Q: What does r²SCAN give for Fe4IrMnSi2 (P-4m2)?
A: The calculated VBM–CBM gap is 0.00 eV.

Q: What does PBEsol+DMFT give for Co6MgScTi4 (I4/mmm) (external pressure of 5 GPa)?
A: The calculated VBM–CBM gap is 0.00 eV.

Task: estimate the LDA result for CH4N2Se (P4/nmm) (remark: doubtful: it relaxed to a cell whose proportions differ from the given one's by over 8%).
Answer: calculated VBM–CBM gap 3.46 eV

Task: estimate the CAM-B3LYP result for C6H16ClN (P31c) (external pressure of 1.5 GPa).
Answer: calculated VBM–CBM gap 10.57 eV

Q: What does r2SCAN+rVV10 give for O2P2S2Se (C2/c)?
A: The calculated VBM–CBM gap is 0.00 eV.

Q: What does r2SCAN-L give for AlPd2Y (P6_3/mmc) (ε_biax = +2% in the (0001) plane)?
A: The calculated VBM–CBM gap is 0.00 eV.

Q: What does r2SCAN+D3(BJ)-ATM+SOC give for IrRhSr2Zn4 (Amm2)?
A: The calculated VBM–CBM gap is 0.00 eV.

Task: estimate the HSE06 result for BiCl6Li2Tl (R-3) (external pressure of 2 GPa).
Answer: calculated VBM–CBM gap 4.02 eV

Q: What does HSE06 give for Sc2Rh4ZnAl (R-3m) (on the lattice of Sc2Rh4ZnSn)?
A: The calculated VBM–CBM gap is 0.00 eV.

Q: What does PBEsol+D3(BJ) give for BeSiN2 (Pca21)?
A: The calculated VBM–CBM gap is 4.53 eV.

Task: estimate the r²SCAN result for As6MoTaW4 (P3m1).
Answer: calculated VBM–CBM gap 0.00 eV

Task: estimate the GW (G₀W₀@r2SCAN) result for ordered Ge1.5Si1.5N4 (R3) (ε_biax = -0.75% in the (0001) plane).
Answer: calculated VBM–CBM gap 5.11 eV

Q: What does HSE06+D3 give for Ga4In2S3Se2Te (Cm)?
A: The calculated VBM–CBM gap is 1.99 eV.

Q: What does M05-2X give for Br3IMgRb2 (Immm) (external pressure of 1.5 GPa)?
A: The calculated VBM–CBM gap is 7.16 eV.

Task: estimate the HSE06 result for Au2HgSiSe4 (Pmn21).
Answer: calculated VBM–CBM gap 1.35 eV

Task: estimate the HSE06+D3(BJ) result for C2H6Br2SSe (P2_1/c) (external pressure of 0.5 GPa).
Answer: calculated VBM–CBM gap 3.40 eV

Task: estimate the PBEsol+DMFT result for C4Cr4Sc (I4/m).
Answer: calculated VBM–CBM gap 0.00 eV

Task: estimate the optB88-vdW result for Cu2GaInO4 (R-3m).
Answer: calculated VBM–CBM gap 0.57 eV

Task: estimate the PBEsol result for Au2Sn (Fm-3m).
Answer: calculated VBM–CBM gap 0.00 eV

Q: What does SOGGA give for Li2Sn3GeTe6 (C2/m)?
A: The calculated VBM–CBM gap is 0.00 eV.

Task: estimate the r²SCAN result for GeC (R3m).
Answer: calculated VBM–CBM gap 2.15 eV

Task: estimate the HSE06+D3(BJ) result for As3S2Te (P-3m1).
Answer: calculated VBM–CBM gap 0.66 eV

Task: estimate the HSE06 result for HfNi2Ru4Zn (Amm2).
Answer: calculated VBM–CBM gap 0.00 eV

Q: What does PBEsol give for KAgC2 (P42/mmc)?
A: The calculated VBM–CBM gap is 2.04 eV.

Task: estimate the r2SCANh result for Li3OPSe3 (Cm).
Answer: calculated VBM–CBM gap 3.19 eV

Q: What does HSE06 give for GaAl2As3 (P3m1)?
A: The calculated VBM–CBM gap is 1.98 eV.

Q: What does TASK give for H8N2S2Si4 (C2/c)?
A: The calculated VBM–CBM gap is 4.63 eV.

Task: estimate the PBEsol result for Cl6MnRb2 (Fm-3m) (moments at tetrahedral angles).
Answer: calculated VBM–CBM gap 1.42 eV

Task: estimate the rVV10 result for Nb2SSeTe2 (P3m1) (+1% biaxial strain in the (0001) plane, other dimensions held).
Answer: calculated VBM–CBM gap 0.00 eV

Task: estimate the LAK result for C7Ta4Zr3 (R3m) (ε_biax = -4.5% in the (0001) plane).
Answer: calculated VBM–CBM gap 0.00 eV

Task: estimate the MN15-L result for SrCr4Se8 (R-3m) (spins ferromagnetic).
Answer: calculated VBM–CBM gap 0.00 eV

Task: estimate the r²SCAN result for Hg4Se2Te3Zn (C2/m) (in the CdHg4Se2Te3 lattice).
Answer: calculated VBM–CBM gap 0.00 eV